First-principles data

| Crystal | Symmetry | Theory | Result |
|---|---|---|---|
| Sr2ZrF8 | C2/m | r2SCAN | formation energy from the elements -4.13 eV per atom |
| ScAgZnSn | Pmmm | r2SCAN | worst-axis ρ_0λ 13.4 ×10⁻¹⁶ Ω m² |
| Sc2Pd3Ag4 | C2/m | r2SCAN | average volume per atom 16.9 Å^3/atom |
| Tl4LaNp3O12 | Im-3m | r2SCAN | E_hull 33 meV/atom; cohesive energy of the solid 5.51 eV per atom; density ρ 9.33 g/cc; formation energy per atom including spin-orbit coupling -2.535 eV per atom |